Calculated properties

HfMo3N4 (No. 221) by SOGGA → formation energy -0.7 eV/atom
Mg4AuCu3 (No. 123) by HSE06 hybrid DFT (remark: doubtful: it includes the strain energy of another functional's geometry) → formation energy -0.2 eV/atom
CuInSe2 (copper indium selenide) (No. 156) by r2SCAN meta-GGA → formation energy -0.5 eV/atom [expt.: CuInSe2 (I-42d): formation enthalpy = -200 kJ/mol, or -0.52 eV/atom]
NbFe2 (No. 139) by optB88-vdW → formation energy 0.0 eV/atom [expt.: NbFe2 (P63/mmc): formation enthalpy = -11.1 kcal/mol (298 K)]
TiMoS2Te2 (P-6m2) by HSE06 hybrid DFT (remark: doubtful: it includes the strain energy of another functional's geometry) → formation energy -0.8 eV/atom
PbZn3TeSSe2 (No. 8) by PBEsol+D3(BJ) → formation energy -0.4 eV/atom
SnGe5N8 (F-43m) by r²SCAN+SOC → formation energy 0.0 eV/atom
HfTi2Fe3Al6 (Imm2) by AM05 → formation energy -0.4 eV/atom
ordered MnCd0.5Hg0.5S1.5Se0.5 (No. 6) by r2SCAN meta-GGA (remark: not the ground state) → formation energy -0.8 eV/atom
NbV3Se10 (No. 1) by DFT-LDA (remark: doubtful: it includes the strain energy of another functional's geometry) → formation energy -0.5 eV/atom
HfCoP (No. 187) by HSE06 hybrid DFT → formation energy -0.9 eV/atom
MgB2Se3S (No. 8) by r2SCAN meta-GGA → formation energy -0.5 eV/atom
Cs2TeO4 (caesium tellurate) (No. 139) by SevenNet-l3i5 (machine-learned potential) (remark: doubtful: it relaxed to a cell whose proportions differ from the given one's by over 8%) → formation energy -1.3 eV/atom
ScAgTe2 (P-421m) by DFT-LDA → formation energy -0.8 eV/atom
V4W (No. 87) by HSE06 hybrid DFT → formation energy 0.0 eV/atom
TaNiCo3Cu (No. 160) by r2SCAN meta-GGA → formation energy 0.0 eV/atom
CdAu2Al (Cm) by vdW-DF3-opt1 (remark: doubtful: it includes the strain energy of another functional's geometry) → formation energy -0.2 eV/atom
NbWTe4 (No. 10) by HSE06 hybrid DFT (remark: doubtful: it includes the strain energy of another functional's geometry) → formation energy -0.2 eV/atom
Y2Rh3Ge (R-3m) by MS2 (remark: doubtful: it includes the strain energy of another functional's geometry) → formation energy -0.9 eV/atom
ordered Ga0.4Al0.6N (No. 160) by rev-vdW-DF2 (remark: doubtful: it includes the strain energy of another functional's geometry) → formation energy -1.2 eV/atom
Rb2CdF2Br2 (No. 139) by r2SCAN meta-GGA → formation energy -2.3 eV/atom
ZrTi2MoGe2 (P4mm) by PET-OMat-S (machine-learned potential) → formation energy -0.5 eV/atom
ZrNbCu2Si4 (No. 99) by r²SCAN+SOC → formation energy -0.5 eV/atom
In2Ga2AlP5 (Imm2) by HSE06 hybrid DFT → formation energy -0.5 eV/atom